Simulation summary

crystal, case, theory, lowest harmonic wavenumber [cm-1]
"gaseous Co(C8H12)(C9H7) (C8H12 has SMILES CC1=C(C)C(C)=C1C, C9H7 has SMILES c1cc[c-]2cccc2c1)", "from the crystal with space group P21, 2 formula units per primitive cell", rev-vdW-DF2, 8
"gaseous RhC22H38N4, the monomer of Rh2(C11H19N2)4 (C11H19N2 has SMILES CC(C)(C)c1cc(C(C)(C)C)[n-]n1)", "from the crystal with space group C2/c, 2 formula units per primitive cell", rev-vdW-DF2, 9